HSE06 hybrid DFT run on WAlO4 (space group Cmmm), +0.75% biaxial strain in the (001) plane finished: density of states within about 0.2 eV of the Fermi energy = 0.056 states/eV per atom, strain energy = 1.819 meV/atom, direction-averaged in-plane stress σip (positive for tension) = 3.963 GPa
optPBE-vdW run on Cr3 Hf4 (space group I4/mmm) finished: density of states within about 0.2 eV of the Fermi energy = 1.255 states/eV per atom, spin polarisation near the Fermi level = -6.48 %, largest on-site spin moment = 2.129 μB